DFT results

Task: estimate the r2SCAN meta-GGA result for Gd2SnS5 [Pbam, orthorhombic] (at 300 kelvin).
Answer: lattice component of thermal conductivity (κl) 3.4 W/mK, isotopically pure κph 3.4 W/mK, lattice thermal conductivity at a crystallite size of 100 nm 2.4 W/mK, phonon thermal diffusivity 1.9 mm²/s, isochoric volumetric heat capacity 1.80 MJ/(m³ K) and Cv-weighted anharmonic phonon linewidth as % of frequency 1.9